Simulation summary

According to ωB97M(2) with measured sublimation enthalpies and rev-vdW-DF2's formation energy of the solid, the reaction 1/2 [NiCl2]2(g) + 5/6 Si3H8(g) → NiSi2(s) + 1/2 SiCl4(g) + 10/3 H2(g) (remark: the same calculation in ωB97M-V missed its lab check) has a ΔH_rxn(298 K) of -3.64 eV.
According to BEEF-vdW on rev-vdW-DF2 geometries, an ordered monolayer of the alkyne C14H26 (Si-H* + R-C≡CH → Si-CH=CHR*, R = dodecyl) on Si(111):H (1 H per topmost Si) (grafting density 3.91 molecules/nm², 2 per simulation cell) (remark: not checked against measurements) has a grafting energy per molecule from the vapour onto the ungrafted surface (favourable when negative) of -2.68 eV.